DFT results

With scalar-relativistic r2SCAN, we obtain for the Ru + Re system (two neutral atoms in free space) (lowest electronic state found, classical scattering by the repulsive part of the potential, by centre-of-mass energy) (remark: not checked against measurements) a momentum-transfer cross section (at 100 eV) of 4.72 Å², a momentum-transfer cross section (at 300 eV) of 3.25 Å², a momentum-transfer cross section (at 1000 eV) of 1.96 Å² and a momentum-transfer cross section (at 3000 eV) of 1.11 Å².
With r2SCAN+rVV10//rev-vdW-DF2, we obtain for the reaction cyclo[C(CH3)(O)CHCHCHCH]* → CH3C(O)CHCHCHCH* on Ru(0001) (remark: not checked against measurements) a reaction energy (each species adsorbed separately) of -0.69 eV.
Calculations on an isolated pair of neutral Re and Pt atoms (lowest electronic state found) with scalar-relativistic r2SCAN yield an energy of the next electron configuration found above the lowest (0.45 Å apart) of 0.15 eV, an energy of the next electron configuration found above the lowest (0.6 Å apart) of 0.62 eV, an energy of the next electron configuration found above the lowest (0.7 Å apart) of 0.29 eV, an energy of the next electron configuration found above the lowest (0.8 Å apart) of 0.76 eV, an energy of the next electron configuration found above the lowest (0.9 Å apart) of 0.80 eV and an energy of the next electron configuration found above the lowest (1 Å apart) of 0.59 eV.
With transition-state theory with Eckart tunneling on ωB97M-V//ωB97X-D3(BJ), we obtain for the gas-phase reaction Al(CH3CH(CH3)O)(CH3)2 + SiH3NHSiH3 → Al(CH3CH(CH3)O)(N(SiH3)2)(CH3) + CH4 (second reactant: a molecular model of an imide bridge; surface modeled: silicon nitride) (remark: not checked against measurements) a log10 of the rate constant in cm³ molecule⁻¹ s⁻¹ (100 °C, high-pressure limit) of -19.6, a log10 of the rate constant in cm³ molecule⁻¹ s⁻¹ (200 °C, high-pressure limit) of -19.0, a log10 of the rate constant in cm³ molecule⁻¹ s⁻¹ (300 °C, high-pressure limit) of -18.6 and a log10 of the rate constant in cm³ molecule⁻¹ s⁻¹ (400 °C, high-pressure limit) of -18.2.